PBE+D3(BJ) gives trigonal Cd4S2SeTe in P3m1 (P3m1 order with 40% unlike pairs) a calculated band gap of 0.00 eV.
r2SCAN meta-GGA gives orthorhombic Hf2O6Sn in Immm (remark: without LO-TO splitting) a highest zone-center phonon of 675 cm-1.
DFT (PBE) gives hexagonal HfN2Nb in P-6m2 (at 10 GPa) a density of states within about 0.2 eV of the Fermi level of 0.335 states/eV per atom and a mean Fermi velocity of 4.684 10⁵ m/s.
HSE06@PBE gives tetragonal Al3As2P in I-4m2 (+1.2% uniaxial strain along [001]) a calculated band gap of 2.10 eV.
AM05 gives monoclinic Al3GaO12Zn6 in Cm an electron effective mass of 0.26 m_e.
DFT (PBEsol) gives monoclinic Al4GaInN6 in Cm an electron effective mass of 0.25 m_e.
r2SCANh predicts that InBN2 in P3m1 (on the lattice of GaBN2) has a calculated band gap of 2.72 eV.
DFT (PBEsol) gives cubic CuFe2O4 in Fd-3m a magnetic moment of 0.43 μB/atom. As measured, it has a saturation moment per atom of 0.186 μB (spinel, from saturation magnetisation).
SevenNet-l3i5 (machine-learned potential) gives tetragonal Al4Ba in I4/mmm a lowest optical phonon at the zone centre (negative if imaginary) of 33.74 cm⁻¹.
SCAN predicts that Ga8SnGeO16 in P-1 (-3% biaxial strain in the (010) plane) has an electron effective mass of 0.28 m_e.
LDA (VWN) gives delta′-NbN in P63/mmc a density of states within about 0.2 eV of the Fermi level of 0.202 states/eV per atom and a mean Fermi velocity of 4.743 10⁵ m/s.
DFT (PBE) gives trigonal MgO2Zn in P3m1 a volume of 12.3 Å³/atom.